DFT results

Task: estimate the rev-vdW-DF2 result for BH adsorbed on Ir(211) precovered with 14.6 F per nm² (1.09 nm² cell) (remark: the layer rearranges into a higher form than its reference, and a lower one may exist; the layer has a lower arrangement that the search missed).
Answer: Bader net charge Q_ads 0.50 e, adsorbate-induced work function change -0.30 eV and maximum harmonic vibrational wavenumber of the adsorbate 2620 cm-1

Task: estimate the rev-vdW-DF2 result for the O3 adsorbate on Ru(0001) precovered with acetylacetonate (acac) at an areal density of 1.9 nm⁻² (1.59 nm² cell, acac: acetylacetonate) (remark: includes a transfer of charge that depends on the cell, and is probably overstated; an adsorbed state may be short-lived; only a state on top of the layer, and a chemisorbed one may have been missed; it may split as it lands).
Answer: Bader net charge Q_ads -0.41 e, adsorbate-induced work function change 0.87 eV and maximum harmonic vibrational wavenumber of the adsorbate 1055 cm-1